When MoRh (No. 123) is calculated with DFT-r2SCAN, the V/N is 14.5 Å^3/atom.